First-principles data

sublimation Al2(OtBu)2(Me)2Cl2(s) → Al2(OtBu)2(Me)2Cl2(g), molecular crystal, space group P21/c, Z = 2 in the primitive cell, hypothetical structure based on the Ga analogue by rev-vdW-DF2 (remark: this method missed its lab check on differences between like compounds; this functional's sublimation energies depend on the pseudopotentials) => static sublimation energy (no vibrations) 103.5 kJ/mol, sublimation enthalpy at 298 K (estimated as the static energy minus 2RT) 98.6 kJ/mol, energy to separate the crystal into unrelaxed molecules 106.1 kJ/mol, energy change of a free molecule on relaxing from its shape in the crystal -2.6 kJ/mol
solid Mo(C8H11N)(CO)3 (C8H11N has SMILES CN(C)c1ccccc1), molecular crystal, space group P-1, 4 formula units per primitive cell, hypothetical packing copied from the Cr analogue by r2SCAN-D4//rev-vdW-DF2 (remark: the same calculation in rev-vdW-DF2 missed its lab check on differences between like compounds) => static sublimation energy (no vibrations) 122.4 kJ/mol, sublimation enthalpy at 298 K (estimated as the static energy minus 2RT) 117.5 kJ/mol, D4 dispersion part of the static sublimation energy 56.2 kJ/mol
solid C12H27B (SMILES CC(C)(C)B(C(C)(C)C)C(C)(C)C), molecular crystal, space group P63 by r2SCAN+rVV10//rev-vdW-DF2 (remark: the same calculation in rev-vdW-DF2 missed its lab check on differences between like compounds) => static sublimation energy (no vibrations) 79.7 kJ/mol, sublimation enthalpy at 298 K 76.7 kJ/mol
solid Ru(C7H7O)(C5H5) (C7H7O has SMILES CC([O-])=C1C=CC=C1), molecular crystal, sp. gr. P21/c, Z(primitive) = 4 by r2SCAN-D4//rev-vdW-DF2 (remark: the same calculation in rev-vdW-DF2 missed its lab check on differences between like compounds) => static sublimation energy (no vibrations) 104.1 kJ/mol, sublimation enthalpy at 298 K (estimated as the static energy minus 2RT) 99.2 kJ/mol, D4 dispersion part of the static sublimation energy 56.5 kJ/mol
solid Rh(C8H8)(C5H5) (C8H8 has SMILES C1=CC=CC=CC=C1), molecular crystal, space group P21/c, Z = 4 in the primitive cell, hypothetical structure based on the Co analogue by r2SCAN+rVV10//rev-vdW-DF2 (remark: the same calculation in rev-vdW-DF2 missed its lab check on differences between like compounds) => static sublimation energy (no vibrations) 103.9 kJ/mol, sublimation enthalpy at 298 K (estimated as the static energy minus 2RT) 98.9 kJ/mol
solid Al(hmds)(C7H13N)H2 (C7H13N has SMILES C1CN2CCC1CC2), molecular crystal, space group P21/c, 4 formula units per primitive cell, hypothetical packing copied from the Ga analogue by r2SCAN-D4//rev-vdW-DF2 (remark: the same calculation in rev-vdW-DF2 missed its lab check on differences between like compounds) => static sublimation energy (no vibrations) 117.6 kJ/mol, sublimation enthalpy at 298 K (estimated as the static energy minus 2RT) 112.6 kJ/mol, D4 dispersion part of the static sublimation energy 74.7 kJ/mol
the sublimation 1/2 Zn2(C11H17)2(s) → ZnC11H17(g) (C11H17 has SMILES CCc1c(C)c(C)[c-](C)c1C), molecular crystal, space group P-1, 2 formula units per primitive cell by r2SCAN+rVV10//rev-vdW-DF2 (remark: the same calculation in rev-vdW-DF2 missed its lab check on differences between like compounds) => static sublimation energy (no vibrations) 243.1 kJ/mol, sublimation enthalpy at 298 K (estimated as the static energy minus 2RT) 238.2 kJ/mol
solid Ir(C6H10)(C5H5) (C6H10 has SMILES C=C(C)C(=C)C), molecular crystal, space group P21/c, Z = 4 in the primitive cell, hypothetical structure based on the Co analogue by PBE0-D4//rev-vdW-DF2 (remark: the same calculation in rev-vdW-DF2 missed its lab check on differences between like compounds) => static sublimation energy (no vibrations) 87.1 kJ/mol, sublimation enthalpy at 298 K 81.7 kJ/mol, D4 dispersion part of the static sublimation energy 91.4 kJ/mol
solid Co(nbd)(C5H5), disordered molecular crystal modeled as ordered, space group C2/c, 8 formula units in the primitive cell by rev-vdW-DF2 (remark: this method missed its lab check on differences between like compounds; this functional's sublimation energies depend on the pseudopotentials) => static sublimation energy (no vibrations) 88.2 kJ/mol, sublimation enthalpy at 298 K (estimated as the static energy minus 2RT) 83.2 kJ/mol, energy to separate the crystal into unrelaxed molecules 88.8 kJ/mol, energy change of a free molecule on relaxing from its shape in the crystal -0.6 kJ/mol
solid Zn(C8H17N2)2 (C8H17N2 has SMILES C=C([N-]N(C)C)C(C)(C)C), molecular crystal, sp. gr. P-1, Z(primitive) = 2 by r2SCAN-D4//rev-vdW-DF2 (remark: the same calculation in rev-vdW-DF2 missed its lab check on differences between like compounds) => static sublimation energy (no vibrations) 108.6 kJ/mol, sublimation enthalpy at 298 K (estimated as the static energy minus 2RT) 103.6 kJ/mol, D4 dispersion part of the static sublimation energy 73.7 kJ/mol
the sublimation 1/3 Sn3(Me)6S3(s) → SnC2H6S(g), molecular crystal, space group P43212, 4 formula units per primitive cell by r2SCAN-D4//rev-vdW-DF2 (remark: the same calculation in rev-vdW-DF2 missed its lab check on differences between like compounds) => static sublimation energy (no vibrations) 216.7 kJ/mol, sublimation enthalpy at 298 K (estimated as the static energy minus 2RT) 211.7 kJ/mol
sublimation 1/2 Zn2(C7H12NS2)4(s) → ZnC14H24N2S4(g) (C7H12NS2 has SMILES CC1CCN(C(=S)[S-])CC1), molecular crystal in the P-1 structure, primitive cell of 1 formula unit by r2SCAN+rVV10//rev-vdW-DF2 (remark: the same calculation in rev-vdW-DF2 missed its lab check on differences between like compounds) => static sublimation energy (no vibrations) 177.4 kJ/mol, sublimation enthalpy at 298 K (estimated as the static energy minus 2RT) 172.5 kJ/mol
solid W(C16H20)H2 (C16H20 has SMILES CC(C)(c1ccc[cH-]1)C(C)(C)c1ccc[cH-]1), molecular crystal, space group C2/c, Z = 4 in the primitive cell, hypothetical structure based on the Mo analogue by rev-vdW-DF2 (remark: this method missed its lab check on differences between like compounds; this functional's sublimation energies depend on the pseudopotentials) => static sublimation energy (no vibrations) 124.5 kJ/mol, sublimation enthalpy at 298 K (estimated as the static energy minus 2RT) 119.5 kJ/mol, energy to separate the crystal into unrelaxed molecules 126.5 kJ/mol, energy change of a free molecule on relaxing from its shape in the crystal -2.0 kJ/mol
solid Sc(C7H9O2)3 (C7H9O2 has SMILES CC(=O)C1=C([O-])CCC1), molecular crystal, space group P21/c, Z = 4 in the primitive cell, hypothetical structure based on the Al analogue by r2SCAN+rVV10//rev-vdW-DF2 (remark: the same calculation in rev-vdW-DF2 missed its lab check on differences between like compounds) => static sublimation energy (no vibrations) 196.1 kJ/mol, sublimation enthalpy at 298 K (estimated as the static energy minus 2RT) 191.1 kJ/mol
solid In(C6H13O)3(C7H10N2) (C6H13O has SMILES CCC(C)([O-])CC, C7H10N2 has SMILES CN(C)c1ccncc1), molecular crystal, sp. gr. P21/c, Z(primitive) = 4 by r2SCAN-D4//rev-vdW-DF2 (remark: the same calculation in rev-vdW-DF2 missed its lab check on differences between like compounds) => static sublimation energy (no vibrations) 181.8 kJ/mol, sublimation enthalpy at 298 K (estimated as the static energy minus 2RT) 176.9 kJ/mol, D4 dispersion part of the static sublimation energy 109.0 kJ/mol
the sublimation WSF4(s) → WSF4(g), chain structure, space group Pca21, 8 formula units per primitive cell by rev-vdW-DF2 (remark: this method missed its lab check on differences between like compounds; this functional's sublimation energies depend on the pseudopotentials) => static sublimation energy (no vibrations) 66.8 kJ/mol, sublimation enthalpy at 298 K 62.2 kJ/mol
solid C11H23PSi (SMILES C[Si](C)(C)P1C2CCCC1CCC2), molecular crystal, sp. gr. P21/c, Z(primitive) = 4 by PBE0-D4//rev-vdW-DF2 (remark: the same calculation in rev-vdW-DF2 missed its lab check on differences between like compounds) => static sublimation energy (no vibrations) 89.0 kJ/mol, sublimation enthalpy at 298 K (estimated as the static energy minus 2RT) 84.0 kJ/mol, D4 dispersion part of the static sublimation energy 104.6 kJ/mol
the sublimation Cu3(C5HF6N2)3(s) → Cu3(C5HF6N2)3(g) (C5HF6N2 has SMILES FC(F)(F)c1cc(C(F)(F)F)[n-]n1), molecular crystal, space group P-1, 2 formula units per primitive cell by rev-vdW-DF2 (remark: this method missed its lab check on differences between like compounds; this functional's sublimation energies depend on the pseudopotentials) => static sublimation energy (no vibrations) 153.6 kJ/mol, sublimation enthalpy at 298 K 148.7 kJ/mol, energy to separate the crystal into unrelaxed molecules 159.2 kJ/mol, energy change of a free molecule on relaxing from its shape in the crystal -5.6 kJ/mol
the sublimation 1/2 Ga2(C6H14N3)2(Et)4(s) → GaC10H24N3(g), molecular crystal, space group P-1, 1 formula unit per primitive cell by r2SCAN-D4//rev-vdW-DF2 (remark: the same calculation in rev-vdW-DF2 missed its lab check on differences between like compounds) => static sublimation energy (no vibrations) 183.7 kJ/mol, sublimation enthalpy at 298 K (estimated as the static energy minus 2RT) 178.7 kJ/mol
the sublimation 1/2 La2(C4H14NSi2)6(s) → LaC12H42N3Si6(g) (C4H14NSi2 has SMILES C[SiH](C)[N-][SiH](C)C), molecular crystal, space group P-1, 2 formula units per primitive cell by r2SCAN+rVV10//rev-vdW-DF2 (remark: the same calculation in rev-vdW-DF2 missed its lab check on differences between like compounds) => static sublimation energy (no vibrations) 176.6 kJ/mol, sublimation enthalpy at 298 K 169.8 kJ/mol
sublimation 1/2 Zn2(C8H18NO)2(Et)2(s) → ZnC10H23NO(g) (C8H18NO has SMILES CC(CN(C)C)C(C)(C)[O-]), molecular crystal, sp. gr. P21/c, Z(primitive) = 2 by PBE0-D4//rev-vdW-DF2 (remark: the same calculation in rev-vdW-DF2 missed its lab check on differences between like compounds) => static sublimation energy (no vibrations) 144.8 kJ/mol, sublimation enthalpy at 298 K 140.9 kJ/mol
solid CH3BCl5NSi (SMILES CN(B(Cl)Cl)[Si](Cl)(Cl)Cl), molecular crystal, space group P21/m, 2 formula units per primitive cell by r2SCAN+rVV10//rev-vdW-DF2 (remark: the same calculation in rev-vdW-DF2 missed its lab check on differences between like compounds) => static sublimation energy (no vibrations) 81.9 kJ/mol, sublimation enthalpy at 298 K 77.1 kJ/mol
formation of gas-phase Ga2I6 from crystalline Ga2I6, molecular crystal, sp. gr. P21/c, Z(primitive) = 2 by r2SCAN+rVV10//rev-vdW-DF2 (remark: the same calculation in rev-vdW-DF2 missed its lab check on differences between like compounds) => static sublimation energy (no vibrations) 118.1 kJ/mol, sublimation enthalpy at 298 K 113.1 kJ/mol
solid Rh(nbd)(C5H5), molecular crystal, C2/c, Z = 8 per primitive cell, hypothetical packing taken from the Co analogue, ordered model of a disordered structure by r2SCAN+rVV10//rev-vdW-DF2 (remark: the same calculation in rev-vdW-DF2 missed its lab check on differences between like compounds) => static sublimation energy (no vibrations) 98.6 kJ/mol, sublimation enthalpy at 298 K (estimated as the static energy minus 2RT) 93.6 kJ/mol
sublimation In2(C2H6NO)2(Me)4(s) → In2(C2H6NO)2(Me)4(g) (C2H6NO has SMILES CN(C)[O-]), molecular crystal, space group P21/c, Z = 2 in the primitive cell, hypothetical structure based on the Ga analogue by r2SCAN+rVV10//rev-vdW-DF2 (remark: the same calculation in rev-vdW-DF2 missed its lab check on differences between like compounds; the real compound may be bridged, and far less volatile) => static sublimation energy (no vibrations) 114.7 kJ/mol, sublimation enthalpy at 298 K 109.8 kJ/mol
solid C24H54O3Si3 (SMILES CC(C)(C)[Si]1(C(C)(C)C)O[Si](C(C)(C)C)(C(C)(C)C)O[Si](C(C)(C)C)(C(C)(C)C)O1), molecular crystal, space group R-3c, 2 formula units per primitive cell by rev-vdW-DF2 (remark: this method missed its lab check on differences between like compounds; this functional's sublimation energies depend on the pseudopotentials) => static sublimation energy (no vibrations) 152.8 kJ/mol, sublimation enthalpy at 298 K (estimated as the static energy minus 2RT) 147.9 kJ/mol, energy to separate the crystal into unrelaxed molecules 156.6 kJ/mol, energy change of a free molecule on relaxing from its shape in the crystal -3.8 kJ/mol
the sublimation Ga2(C6H14NO)2(tBu)4(s) → Ga2(C6H14NO)2(tBu)4(g) (C6H14NO has SMILES CC(C)(C)NCC[O-]), molecular crystal, space group P21/c, 2 formula units per primitive cell by PBE0-D4//rev-vdW-DF2 (remark: the same calculation in rev-vdW-DF2 missed its lab check on differences between like compounds) => static sublimation energy (no vibrations) 132.1 kJ/mol, sublimation enthalpy at 298 K (estimated as the static energy minus 2RT) 127.2 kJ/mol, D4 dispersion part of the static sublimation energy 151.0 kJ/mol
sublimation Ga3(CH4N)3H6(s) → Ga3(CH4N)3H6(g) (CH4N has SMILES C[NH-]), molecular crystal, space group Pna21, 4 formula units per primitive cell by PBE0-D4//rev-vdW-DF2 (remark: the same calculation in rev-vdW-DF2 missed its lab check on differences between like compounds) => static sublimation energy (no vibrations) 114.0 kJ/mol, sublimation enthalpy at 298 K (estimated as the static energy minus 2RT) 109.0 kJ/mol, D4 dispersion part of the static sublimation energy 93.8 kJ/mol
solid Ti(C15H27Si)2 (C15H27Si has SMILES Cc1c(C)c([Si](C)(C)C(C)(C)C)[c-](C)c1C), disordered molecular crystal modeled as ordered, space group P21/c, 2 formula units in the primitive cell by r2SCAN-D4//rev-vdW-DF2 (remark: the same calculation in rev-vdW-DF2 missed its lab check on differences between like compounds) => static sublimation energy (no vibrations) 139.7 kJ/mol, sublimation enthalpy at 298 K (estimated as the static energy minus 2RT) 134.8 kJ/mol, D4 dispersion part of the static sublimation energy 101.8 kJ/mol
Ti(C7H13BN)Cl3 in solid form, crystal type: molecular, space group: P21, formula units per primitive cell: 2 by r2SCAN-D4//rev-vdW-DF2 (remark: the same calculation in rev-vdW-DF2 missed its lab check on differences between like compounds) => static sublimation energy (no vibrations) 88.8 kJ/mol, sublimation enthalpy at 298 K 84.7 kJ/mol, D4 dispersion part of the static sublimation energy 50.3 kJ/mol
sublimation 1/2 Ga2(NEt2)2(tBu)2Cl2(s) → GaC8ClH19N(g), molecular crystal in the P-1 structure, primitive cell of 1 formula unit by r2SCAN+rVV10//rev-vdW-DF2 (remark: the same calculation in rev-vdW-DF2 missed its lab check on differences between like compounds) => static sublimation energy (no vibrations) 183.0 kJ/mol, sublimation enthalpy at 298 K 177.2 kJ/mol
solid Ba(C5Me5)2(C4H13N3) (C4H13N3 has SMILES NCCNCCN), disordered molecular crystal modeled as ordered, space group C2/c, 4 formula units in the primitive cell by r2SCAN-D4//rev-vdW-DF2 (remark: the same calculation in rev-vdW-DF2 missed its lab check on differences between like compounds) => static sublimation energy (no vibrations) 161.2 kJ/mol, sublimation enthalpy at 298 K (estimated as the static energy minus 2RT) 156.2 kJ/mol, D4 dispersion part of the static sublimation energy 89.5 kJ/mol